Simulation summary

Ca2PtPd intermetallic in #225, (110) face, 4.9 Å thick
functional: BEEF-vdW
remark: doubtful: it includes the strain energy of another functional's geometry
surface energy per unit area: 0.73 J m-2